DFT results

HISS gives defect complex of an oxygen vacancy and an added selenium atom near the a-SiO2/a-InGaZnO4 heterointerface (1.3 Å into the amorphous InGaZnO4 from interface 1) (remark: one site in one model; a lower structure may be missing; the passivant doesn't stay bonded at the defect; includes a wider rearrangement of the stack; an unsure charge correction; not checked against measurements) a dissociation energy for release of a free Se atom, E_F = E_VBM of a-InGaZnO4 of 9.94 eV and an energy gain on capture of a free Se atom (positive if bound), Fermi level at the centre of the a-InGaZnO4 gap of 2.83 eV.